Task: estimate the optB88-vdW//rev-vdW-DF2 result for the transfer of the trimethylenemethane ligand from adsorbed Ru(tmm)(CO) to the Ru(0001) surface to leave adsorbed Ru(CO) (tmm: trimethylenemethane) (remark: the same calculation in rev-vdW-DF2 missed its lab check; close to its periodic image, so may depend on the cell's size).
Answer: activation barrier from the adsorbed reactant 0.64 eV